Task: estimate the PBEsol result for InGa6Sb7 in R3m.
Answer: ΔEf -0.10 eV per atom

Task: estimate the rev-vdW-DF2 result for LiH3O2 in C2/m ((001) biaxial strain, ε∥ = +1.5%, ε⊥ = 0).
Answer: energy difference ΔE with respect to the unstrained lattice 0.433 meV atom⁻¹ and average of the two in-plane principal stresses (tension taken as positive) 1.371 GPa